First-principles data

crystal & space group & functional & temperature coefficient of resistivity (TCR) due to electron-phonon scattering at 300 K [% per K] \\
\hline
antiperovskite La3InN & Pm-3m & PBEsol & 0.36 \\